Crystal  Symmetry  System  Theory  Remark  Result
Zr7In  Fm-3m  -  MS-B86bl  -  E_form -0.09 eV per atom
NiPtGeO6  Cm  -  evGW0@r2SCAN  -  computed bandgap energy 2.53 eV
Heusler ScCu2In  Fm-3m  (001)-plane biaxial strain: +2%  HSE12s  -  computed bandgap energy 0.00 eV
Fe5Ni  P4/mmm  ε_[001] = +3%, uniaxial  DFT-LDA  not the ground state  mean density of states in a window of roughly ±0.2 eV centred on EF 0.886 states/eV per atom; electron spin polarization in an energy window around EF -23.58 %; highest spin moment of any atom 2.450 μ_B
TiTaNbIr  F-43m  (001)-plane biaxial strain: -0.5%  r2SCAN+SOC  -  atomic volume 16.1 A^3/atom
Nb4InAlC2  P-6m2  -  r2SCAN meta-GGA  -  mean density of states in a window of roughly ±0.2 eV centred on EF 0.424 states/eV per atom
ScGeNO2  Imma  -  DFT (PBEsol)  -  atomic volume 10.0 A^3/atom
PdNiGe  P4/nmm  -0.5% uniaxial strain along [001]  r2SCAN meta-GGA  -  (ρλ)_c 29.69 10⁻¹⁶ Ω m²; strain-induced change in total energy 0.214 meV atom⁻¹; tension-positive uniaxial stress -1.063 GPa
Bi2GeSb2Te7  P-3m1  -  HSE06 hybrid DFT  -  computed minimum vertical band gap 0.694 eV
Ca4AsSe2Cl  I4/mmm  -  HSE06 hybrid DFT  -  E_form -2.01 eV per atom
Cs2PdBr3Cl  Amm2  -  EV93  doubtful  electron effective mass 1.18 mₑ
CuBiOTe  P4/nmm  ε = +1.5% along [100], all other strain components zero  DFT (PBEsol)  -  mean density of states in a window of roughly ±0.2 eV centred on EF 0.108 states/eV per atom; strain-induced change in total energy 1.727 meV atom⁻¹; tension-positive uniaxial stress 1.929 GPa
Mg2Sc2Ni  I4/mmm  (001)-plane biaxial strain: +2%  MACE-MPA-0 (machine-learned potential)  without LO-TO splitting  highest phonon wavenumber at q = 0 (without LO–TO splitting) 243 cm⁻¹
ThNF (thorium nitride fluoride)  R-3m  (0001)-plane biaxial strain: +2.25%, cell clamped out of plane  HSE06+BSE  doubtful  binding energy of the first direct exciton 0.546 eV; BSE refractive index at 589 nm 2.337
Mg2Ge2PBi3  C2  -  r2SCAN meta-GGA  -  average distance from Bi to its 4 nearest neighbors 2.822 angstrom
LuScTi4Co6  I4/mmm  -  MS-PBEl  doubtful: it includes the strain energy of another functional's geometry  E_form -0.47 eV per atom